Simulation summary

We ran RPBE//r2SCAN+rVV10 on the reaction O(surface) + F2(g) → 2 F(surface) + 1/2 O2(g) on initially clean anatase TiO2(101) after substitution of 2.6 O atoms per nm², each by 2 F (1.16 nm² surface cell) (remark: not checked against measurements) and found that its mean differential reaction energy over the range from zero to this coverage is -4.09 eV.
When the reaction HCl(g) → HCl(surface, split or whole) on HCl-modified wurtzite ZnO(10-10) (0.7 molecules/nm² adsorbed on the clean surface) (1.34 nm² surface cell) is calculated with HSE06//r2SCAN+rVV10 (remark: not checked against measurements), the mean differential reaction energy over the range from zero to this coverage is -1.99 eV.
When the reaction OH(surface) + HF(g) → F(surface) + H2O(g) on hydroxylated bixbyite In2O3(111), with 3.4 bridging OH per nm², after replacing 2.3 OH per nm² by F (1.78 nm² cell) is calculated with rev-vdW-DF2//r2SCAN+rVV10 (remark: not checked against measurements), the mean differential reaction energy over the range from zero to this coverage is -0.33 eV and the avg. reaction energy, initial coverage 1.1 nm⁻², final coverage as stated is -0.29 eV.
We ran HSE06//r2SCAN+rVV10 on the reaction HF(g) → HF(surface, split or whole) on Si0.5Ge0.5(100)-(2×1) with one H per dimer atom, after taking up 3.3 HF per nm² (1.23 nm² surface cell) (remark: r2SCAN+rVV10 missed its lab check on metals; a rebuilt layer, which a real surface needn't reach; one random arrangement of the alloy) and found that its mean differential reaction energy over the range from zero to this coverage is -1.06 eV and its avg. reaction energy, initial coverage 2.4 nm⁻², final coverage as stated is -0.66 eV.
When the reaction HF(g) → HF(surface, split or whole) on initially clean amorphous InGaZnO4 after adsorption of 0.9 HF/nm² (1.16 nm² surface cell) is calculated with HSE06//r2SCAN+rVV10 (remark: not checked against measurements; one patch of a glass that a learned potential made), the mean differential reaction energy over the range from zero to this coverage is -1.51 eV.
When the reaction HCl(g) → HCl(surface, split or whole) on bare buckled-dimer Si(100), p(2×2) cell, following HCl adsorption to 0.8 × 10¹⁴ molecules cm⁻² (1.18 nm² surface cell) is calculated with rev-vdW-DF2//r2SCAN+rVV10 (remark: r2SCAN+rVV10 missed its lab check on metals), the mean differential reaction energy over the range from zero to this coverage is -2.66 eV.
We ran r2SCAN+rVV10 on the reaction 1/2 N2(g) → N(surface) on N/Al(110) with 17.8 N atoms nm⁻² adsorbed on the originally clean surface (0.90 nm² surface cell) (remark: this method missed its lab check; a rebuilt layer, which a real surface needn't reach) and found that its mean differential reaction energy over the range from zero to this coverage is -2.43 eV and its avg. reaction energy, initial coverage 13.3 nm⁻², final coverage as stated is -2.66 eV.
We ran r2SCAN+rVV10 on the reaction F(g) → F(surface) on F/Cu(110) with 16.7 F atoms nm⁻² adsorbed on the originally clean surface (0.72 nm² surface cell) (remark: this method missed its lab check; a rebuilt layer, which a real surface needn't reach) and found that its mean differential reaction energy over the range from zero to this coverage is -3.89 eV.